Simulation summary

According to HSE06, BiSeO (I4/mmm, #139) (at p = 4 GPa) has a calculated band gap of 1.04 eV.
According to GFN1-xTB (tight binding), Ga$_{6}$P$_{3}$As$_{2}$Sb (P3m1, #156) has a lowest optical phonon at the zone centre (negative if imaginary) of 26.80 cm⁻¹.
According to optPBE-vdW, GeSb2Se2Te2 (R-3m) has a formation energy of -0.05 eV/atom.
According to PET-MAD-S 1.6+D3(BJ) (machine-learned potential), NaRa$_{2}$O$_{6}$Br (Fm$\bar{3}$m, #225) ((001)-plane biaxial strain: -1%) (remark: without LO-TO splitting) has a highest zone-center phonon frequency of 686 cm-1.